Formula; Symmetry; Theory; Result; lab value
HgI2; P-3m1; HSE06 hybrid DFT; calculated direct band gap 2.37 eV; HgI2 (P42/nmc): band gap = 2.13 eV (300 K)
CsCl-type IrSc; -; r2SCAN meta-GGA; "ρ 11.88 g/cm3; energy above the convex hull of competing phases -122 meV atom⁻¹; cohesive energy (E_coh) 6.70 eV per atom; DOS(EF) 0.19 per eV per atom"; -
LiGaO₂ (lithium gallium oxide); Pna2₁; r2SCAN+rVV10; "ρ 4.25 g/cm3; energy above the convex hull of competing phases -75 meV atom⁻¹; cohesive energy (E_coh) 4.84 eV per atom"; density = 4.19 g/cm³ (orthorhombic, class 2mm)
Li₃Cu₃Nb₂S₈ (lithium copper niobium sulfide); I2₁3; r2SCAN meta-GGA; calculated EP at the smallest direct gap 0.03 eV; -
SrCaPd2P2; P-6m2; r2SCAN meta-GGA; "ρ 5.33 g/cm3; energy above the convex hull of competing phases 7 meV atom⁻¹; cohesive energy (E_coh) 4.26 eV per atom; DOS(EF) 0.45 per eV per atom"; -
delafossite AgCoO₂; R3̄m; r2SCAN+U; "ρ 7.57 g/cm3; energy above the convex hull of competing phases -85 meV atom⁻¹"; -
CsKSn₂As₂ (cesium potassium tin arsenide); Pm; r2SCAN meta-GGA; net spin moment 0.0 Bohr magnetons per atom; -
BaFInTe; P4/nmm; r2SCAN+rVV10; net spin moment 0.0 Bohr magnetons per atom; -